At the DFT (r2SCAN) level, Bi at the fcc Al Σ7 (321)[1̄11] symmetric tilt GB (substituting on the most compressed Al site, one solute atom per 1.19 nm²) (remark: this method missed its lab check) shows a segregation energy relative to a substitutional site in bulk Al (negative = favorable segregation) of -0.33 eV.